1. manganese copper germanide Mn2CuGe [P4/mmm]: HSE06 (remark: doubtful: it relaxed to a cell whose proportions differ from the given one's by over 8%) lowest optical phonon at the zone centre (negative if imaginary) 78.01 cm⁻¹
2. LiNbO3-type magnesium titanium trioxide, uniaxial [0001] strain of -1%: PBEsol lowest optical phonon at the zone centre (negative if imaginary) 242.4 cm⁻¹, mean lattice thermal conductivity at 300 K 11.83 W/(m K), lattice thermal conductivity across the c axis at 300 K 12.02 W/(m K), lattice thermal conductivity along the c axis at 300 K 11.46 W/(m K), mean lattice thermal conductivity at 300 K with a single isotope of each element 11.96 W/(m K); vs experiment: unstrained MgTiO3 (R-3): thermal conductivity 7.53 W/(m K) (commercial dielectric ceramic grade), thermal conductivity 6.7 W/(m K) (ceramic, 298 K, 1.7% porosity)
3. full-Heusler MnCo2Sn, +3% uniaxial deformation along [110], cell otherwise fixed: PBEsol lowest optical phonon at the zone centre (negative if imaginary) 185.9 cm⁻¹
4. Cs2SeN2 [R-3m]: BEEF-vdW lowest optical phonon at the zone centre (negative if imaginary) 56.44 cm⁻¹
5. indium gallium gold oxide In2GaAuO6 [P-1]: HSE06 lowest optical phonon at the zone centre (negative if imaginary) 87.91 cm⁻¹
6. CdGaAsSe [R3m]: MACE-MPA-0 (machine-learned potential) lowest optical phonon at the zone centre (negative if imaginary) 46.09 cm⁻¹
7. intermetallic PtCo2Pd [P4mm], same cell size and shape as FeCo2Pd: PET-OMat-S (machine-learned potential) lowest optical phonon at the zone centre (negative if imaginary) 118.3 cm⁻¹
8. potassium sodium copper selenide KNaCu2Se2 [P-3m1], -3% biaxial strain parallel to (0001): HSE06 lowest optical phonon at the zone centre (negative if imaginary) 49.86 cm⁻¹